Computed values

Formula; Symmetry; Case; Method; Remark; Reciprocal of the direction-averaged inverse hole effective mass [m_0]
Ge1 O4 Te1; Cmmm; -; DFT (PBEsol); -; 0.548
Hf1 O8 Zr3; P-4m2; (001)-plane biaxial strain: -2.4%, cell clamped out of plane; DFT (PBE); doubtful; 1.192
Ga2 In1 Lu1 O6; P-3m1; same cell size and shape as ScInGa2O6; r2SCAN meta-GGA; doubtful; 1.717
KBiHf2O6; Amm2; -; DFT (PBEsol); -; 1.721